Computed values

r2SCAN+rVV10 predicts that HoTbCl₆ (C2, monoclinic) has a hole mass (at 3° from the normal to the ab plane) of 0.89 m_e, a hole mass (at 3° from a) of 4.5 m_e and a hole mass (along b) of 5.0 m_e.

r2SCAN+rVV10 gives C15H15F3N2O2S (P-1) a hole mass (at 7° from a) of 7.3 m_e and a hole mass (at 18° from the normal to the ac plane) of 22 m_e.

r²SCAN gives orthorhombic perovskite PuBaO₃ a hole mass (along a) of 2.1 m_e, a hole mass (along c) of 2.2 m_e and a hole mass (along b) of 2.9 m_e.

r2SCAN+U+rVV10 predicts that FeAgKBr₅ (C2/c, monoclinic) has a hole mass (at 3° from c) of 1.1 m_e, a hole mass (along b) of 7.0 m_e and a hole mass (at 3° from the normal to the bc plane) of 9.6 m_e.

r²SCAN gives Ra2ZnN2 (I4/mmm) a hole mass (in the ab plane) of 0.66 m_e and a hole mass (along c) of 1.8 m_e.

r2SCAN+U+rVV10 predicts that SnMnNa₂I₆ (R3, rhombohedral) has a hole mass (in the ab plane) of 2.1 m_e and a hole mass (along c) of 2.6 m_e.

r²SCAN gives ZnBa₂F₆ (P2₁/c, monoclinic) a hole mass (along b) of 28 m_e and a hole mass (at 12° from c) of 31 m_e.

r²SCAN gives AgGe2BO6 (C2/c) a hole mass (at 3° from c) of 10 m_e, a hole mass (along b) of 17 m_e and a hole mass (at 3° from the normal to the bc plane) of 46 m_e.

r²SCAN gives RbLiScF5 (C2/c) a hole mass (at 8° from the normal to the bc plane) of 7.3 m_e and a hole mass (along b) of 37 m_e.

r2SCAN+rVV10 gives SrBi2Se4 (R-3m) a hole mass (in the ab plane) of 0.52 m_e and a hole mass (along c) of 3.2 m_e.

r2SCAN+rVV10 predicts that ZnCl6 (P-1) has a hole mass (at 9° from [1−10]) of 1.2 m_e, a hole mass (at 19° from [111]) of 1.5 m_e and a hole mass (at 32° from [11−1]) of 21 m_e.

r2SCAN+U predicts that Mo₆Zn₇O₂₄ (P1̄, triclinic) has a hole mass (at 6° from b) of 7.3 m_e and a hole mass (at 17° from a) of 22 m_e.

r²SCAN gives Ba5AlRu2O11 (Pnma) a hole mass (along b) of 23 m_e.

r²SCAN predicts that Pt₂Pb₄Sb₂O₁₃ (Imm2, orthorhombic) has a hole mass (along b) of 0.98 m_e, a hole mass (along c) of 1.1 m_e and a hole mass (along a) of 1.3 m_e.

r2SCAN+rVV10 gives CsNaRuBr6 (C2) a hole mass (along a) of 3.3 m_e.

r²SCAN predicts that AgSbSO2F6 (P21/c) has a hole mass (along b) of 15 m_e, a hole mass (at 5° from a) of 21 m_e and a hole mass (at 5° from the normal to the ab plane) of 39 m_e.

r²SCAN predicts that RhLi₄SbO₆ (C2, monoclinic) has a hole mass (along b) of 4.5 m_e, a hole mass (at 2° from [101]) of 5.7 m_e and a hole mass (at 3° from [10−1]) of 7.4 m_e.

r2SCAN+U+rVV10 gives MnGeI₄ (C2/m, monoclinic) a hole mass (at 13° from c) of 0.66 m_e, a hole mass (along b) of 1.0 m_e and a hole mass (at 13° from the normal to the bc plane) of 1.4 m_e.

r²SCAN gives MoO₃ (Cmcm, orthorhombic) a hole mass (along b) of 1.6 m_e, a hole mass (along a) of 1.7 m_e and a hole mass (along c) of 1.9 m_e.

r2SCAN+rVV10 predicts that BiCa₃P (C2/c, monoclinic) has a hole mass (along [10−1]) of 0.62 m_e, a hole mass (along b) of 0.67 m_e and a hole mass (at 2° from [101]) of 1.5 m_e.

r2SCAN+U+rVV10 predicts that FeZnI₄ (I4̄, tetragonal) has a hole mass (in the ab plane) of 2.7 m_e and a hole mass (along c) of 1.5 m_e.

r²SCAN predicts that FeGa2S4 (I-42m) has a hole mass (in the ab plane) of 9.1 m_e and a hole mass (along c) of 6.4 m_e.

r2SCAN+U gives CoMgSr₃O₆ (C2/c, monoclinic) a hole mass (along b) of 3.4 m_e, a hole mass (at 20° from a) of 5.0 m_e and a hole mass (at 20° from the normal to the ab plane) of 9.2 m_e.

r2SCAN+rVV10 gives C6H18N8O6S2 (P-1) a hole mass (at 7° from c) of 9.8 m_e and a hole mass (at 7° from the normal to the bc plane) of 30 m_e.

r²SCAN predicts that Sr₂CuO₅C (I4̄2m, tetragonal) has a hole mass (in the ab plane) of 0.36 m_e.

r2SCAN+rVV10 predicts that DyNa₂KCl₆ (R3, rhombohedral) has a hole mass (in the ab plane) of 18 m_e and a hole mass (along c) of 26 m_e.

r2SCAN+U predicts that V₂TaTiO₆ (P1, triclinic) has a hole mass (at 18° from the normal to the bc plane) of 2.9 m_e, a hole mass (at 16° from b) of 7.6 m_e and a hole mass (at 10° from c) of 14 m_e.

r2SCAN+U predicts that MnNaK₂O₄ (Fddd, orthorhombic) has a hole mass (along c) of 9.0 m_e and a hole mass (along a) of 21 m_e.

r²SCAN predicts that CsAsF₄ (P2₁, monoclinic) has a hole mass (along b) of 6.2 m_e and a hole mass (at 5° from c) of 20 m_e.

r2SCAN+rVV10 gives In₂TlNaCl₄ (P2/m, monoclinic) a hole mass (at 16° from [101]) of 0.33 m_e, a hole mass (at 16° from [10−1]) of 0.42 m_e and a hole mass (along b) of 0.47 m_e.

r2SCAN+rVV10 predicts that C₈H₁₅FN₆O₄S (P1̄, triclinic) has a hole mass (at 10° from b) of 9.3 m_e, a hole mass (at 21° from [111]) of 12 m_e and a hole mass (at 14° from [10−1]) of 34 m_e.

r²SCAN gives NaBa3NbO6 (R-3c) a hole mass (in the ab plane) of 6.0 m_e and a hole mass (along c) of 3.4 m_e.